Computed values

Formula & Symmetry & System & Method & Remark & Result \\
\hline
BiIn2NiPd & P3m1, trigonal & (11-20) slab, 6.7 Å thick layer & r²SCAN & - & work function 4.22 eV \\
ordered Ta0.5Nb0.5W2 & P-3m1, trigonal & (11-20) slab, 9.0 Å thick layer & SOGGA & - & density of states within about 0.2 eV of the Fermi level 0.728 states/eV per atom \\
Al3Au2RhZrHf2 & Amm2, orthorhombic & titanium atom occupying a zirconium lattice site, site fraction 1/4 & HSE06 & doubtful: it includes the strain energy of another functional's geometry & substitution energy 0.71 eV \\
Zr6C3O2 & C2/m & - & r²SCAN & - & density of states within about 0.4 eV of the Fermi level 0.291 states/eV per atom; shear modulus (Hill average) 117.2 GPa; Young's modulus (Hill average) 292.1 GPa; Poisson's ratio (Hill average) 0.246; longitudinal speed of sound in a polycrystal 7.183 km/s; transverse speed of sound in a polycrystal 4.170 km/s \\